First-principles data

GaB₄P₅ (Cm), +2.4% biaxial strain in (001), no Poisson relaxation by PBE+D3(BJ) => calculated lowest direct band-gap energy E_dir 0.817 eV
alpha-Mg3Bi2 (P-3m1) by HSE06 => calculated lowest direct band-gap energy E_dir 0.308 eV
zinc-blende InP (F-43m), +1.5% uniaxial strain along [110] by HSE06@PBE => calculated lowest direct band-gap energy E_dir 1.151 eV; vs experiment: unstrained InP (cubic (-43m), F-43m): band gap = 1.35 eV
Mg₆Zn₂Te₇Se (Imm2), (001) plane strained biaxially by -0.75% by LDA => calculated lowest direct band-gap energy E_dir 0.382 eV
CaCl₂ (Pnnm), lattice parameters set to CaBr₂ values by GW (G₀W₀@PBE) => calculated lowest direct band-gap energy E_dir 7.784 eV; vs experiment: unstrained CaCl2 (Pnnm): band gap = 10.5 eV (single crystal, XPS and quantum yield)
Ba₃ZrTi₂O₉ (Pmm2), at 4 GPa by HSE06 => calculated lowest direct band-gap energy E_dir 4.010 eV
ZrSnO₄ (Pnc2), lattice parameters set to TiSnO₄ values by r2SCAN0 => calculated lowest direct band-gap energy E_dir 6.686 eV
ZnSiO₃ (Ibam), +2.4% strain along the [001] axis, no transverse cell relaxation by HSE06@PBE => calculated lowest direct band-gap energy E_dir 5.276 eV